First-principles data

r²SCAN run on ordered AgSbSe0.5S2.5 (Cm) finished: highest zone-center phonon frequency of the computed cell = 478.0 cm^-1
r²SCAN run on ordered AgPbBr0.5Cl2.5 (Cm) finished: highest zone-center phonon frequency of the computed cell = 218.3 cm^-1, energy relative to the composition-weighted average of AgPbBr3 and AgPbCl3 in their Pm forms = -0.891 meV atom⁻¹
PET-OMAD-S (machine-learned potential) run on CsN2V (Fd-3m) finished: highest zone-center phonon frequency of the computed cell = 1037 cm^-1
HSE06 run on Pb2Rh (Fm-3m) finished: highest zone-center phonon frequency of the computed cell = 135.6 cm^-1
PET-OMAD-S (machine-learned potential) run on scheelite LuNbO4 (I41/a) finished: highest zone-center phonon frequency of the computed cell = 756.6 cm^-1
PBEsol run on PbCd4TeSe4 (Cm) finished: highest zone-center phonon frequency of the computed cell = 186.9 cm^-1, energy relative to the composition-weighted average of PbCd4Te5 and PbCd4Se5 in their Imm2 forms = 1.20 meV atom⁻¹
PBEsol run on Cd4TeSe3 (P-43m) finished: highest zone-center phonon frequency of the computed cell = 177.4 cm^-1, energy relative to the composition-weighted average of CdTe and CdSe in their F-43m forms = 10.59 meV atom⁻¹
PET-OMat-S (machine-learned potential) run on PS2Y3 (P-3m1) finished: highest zone-center phonon frequency of the computed cell = 301.0 cm^-1
r²SCAN run on Y2O3 (C2/m), on the lattice of Nd2O3 finished: highest zone-center phonon frequency of the computed cell = 536.8 cm^-1
PET-OMat-S (machine-learned potential) run on ordered Zr0.5Ti0.5NiGe (R3m) finished: highest zone-center phonon frequency of the computed cell = 278.6 cm^-1
SevenNet-l3i5 (machine-learned potential) run on Mn6Bi3SeS2 (C2/m) finished: highest zone-center phonon frequency of the computed cell = 306.4 cm^-1, energy relative to the composition-weighted average of Mn2BiS and Mn2BiSe in their R-3m forms = 6.063 meV atom⁻¹
r²SCAN+D3(BJ) run on GeSSe (Cmmm) finished: highest zone-center phonon frequency of the computed cell = 431.5 cm^-1
LDA run on Na5Li3O4 (P-43m) finished: highest zone-center phonon frequency of the computed cell = 455.4 cm^-1
rigid-ion Morse (force field) run on O4SiZn2 (Cmc21) finished: highest zone-center phonon frequency of the computed cell = 881.4 cm^-1
SOGGA11 run on InP4SnTlZn (I-4) finished: highest zone-center phonon frequency of the computed cell = 326.3 cm^-1, energy relative to the composition-weighted average of ZnIn2SnP4 and ZnTl2SnP4 in their I-42m forms = 0.768 meV atom⁻¹
PBEsol run on As2Ga2In2NP (Pm) finished: highest zone-center phonon frequency of the computed cell = 525.1 cm^-1, energy relative to the composition-weighted average of InGaNAs and InGaPAs in their Pmn21 forms = 25.25 meV atom⁻¹
rVV10 run on ordered Mo0.75W0.25Te2 (P-6m2) finished: highest zone-center phonon frequency of the computed cell = 268.0 cm^-1, energy relative to the composition-weighted average of MoTe2 and WTe2 in their P-6m2 forms = -1.058 meV atom⁻¹
PET-OMAD-S (machine-learned potential) run on Br3RbSn (R-3c) finished: highest zone-center phonon frequency of the computed cell = 151.1 cm^-1
PET-OMat-S (machine-learned potential) run on O3TiV (R3c) (remark: not the ground state) finished: highest zone-center phonon frequency of the computed cell = 680.3 cm^-1, energy relative to the composition-weighted average of V2O3 and Ti2O3 in their R-3c forms = -81.75 meV atom⁻¹
r²SCAN run on SnPb3S2Se2 (Cm) (remark: doubtful: the cells may differ in a second way, such as a distortion that only some of them made, so their differences needn't come from the stated change) finished: highest zone-center phonon frequency of the computed cell = 202.5 cm^-1
PBEsol run on Ag5In (P2/m) finished: highest zone-center phonon frequency of the computed cell = 170.7 cm^-1
HSE12 run on BiC2InY6 (Fm-3m) finished: highest zone-center phonon frequency of the computed cell = 477.6 cm^-1, ν_VRH = 0.185, aggregate compressional wave velocity VP = 5.287 km s⁻¹, transverse elastic wave velocity in the polycrystal = 3.287 km s⁻¹, ΘD (elastic) = 376.6 K
SevenNet-l3i5 (machine-learned potential) run on Mn2Rh2BiSb (P-4m2) finished: highest zone-center phonon frequency of the computed cell = 204.7 cm^-1, energy relative to the composition-weighted average of MnRhSb and MnRhBi in their F-43m forms = 2.468 meV atom⁻¹
PBEsol run on Br3InKTl (Imm2) finished: highest zone-center phonon frequency of the computed cell = 122.9 cm^-1, energy relative to the composition-weighted average of KTl2Br3 and KIn2Br3 in their Immm forms = 0.103 meV atom⁻¹
r²SCAN run on In2GaAsPSb (P1) finished: highest zone-center phonon frequency of the computed cell = 339.3 cm^-1, energy relative to the composition-weighted average of In2GaAs2Sb and In2GaP2Sb in their Cm forms = -4.100 meV atom⁻¹
PET-OMat-S (machine-learned potential) run on CaZn (Pm-3m) finished: highest zone-center phonon frequency of the computed cell = 163.1 cm^-1
r²SCAN run on BrH4INa2O2 (Pmm2) finished: highest zone-center phonon frequency of the computed cell = 3616 cm^-1
HSE06 run on ordered GaAlTe2.5Se0.5 (P1) finished: highest zone-center phonon frequency of the computed cell = 385.5 cm^-1, energy relative to the composition-weighted average of GaAlSe3 and GaAlTe3 in their Cc forms = 1.812 meV atom⁻¹
r²SCAN run on wurtzite MgSe finished: highest zone-center phonon frequency of the computed cell = 295.8 cm^-1
HSE06+D3 run on I2NbO (C2/m) finished: highest zone-center phonon frequency of the computed cell = 283.5 cm^-1
SevenNet-0 (machine-learned potential) run on LaCo2Sb2 (Fmmm) finished: highest zone-center phonon frequency of the computed cell = 219.2 cm^-1
PET-OMAD-S (machine-learned potential) run on Cs2PbSb2 (Ibam) finished: highest zone-center phonon frequency of the computed cell = 147.3 cm^-1